{"formula": "NSe2Br3", "sg": "#11", "xc": "r²SCAN+D4", "net magnetization [μB per atom]": 0.00}
{"formula": "ZnCaOS", "sg": "#186", "xc": "GGA-PBE", "net magnetization [μB per atom]": 0.00}
{"formula": "UIrSi (uranium iridium silicide)", "sg": "#62", "xc": "GGA-PBEsol", "remark": "the magnetic order is undecided", "net magnetization [μB per atom]": 0.00}
{"formula": "Re3PN", "sg": "#63", "xc": "r2SCAN meta-GGA", "net magnetization [μB per atom]": 0.00}